DFT results

* tetragonal Fe<sub>13</sub>Co<sub>3</sub> (space group P4/mmm), point defect V<sub>Fe</sub><sup>0</sup> (site 1 of 4), 32-atom cell: PBEsol+DMFT largest local d moment surviving at long times in the paramagnet 2.240 μ_B, largest equal-time local magnetic moment of any d shell 2.602 μ_B
* cubic Fe<sub>3</sub>As (space group Pm-3n): PBEsol+DMFT largest local d moment surviving at long times in the paramagnet 1.634 μ_B, largest equal-time local magnetic moment of any d shell 2.257 μ_B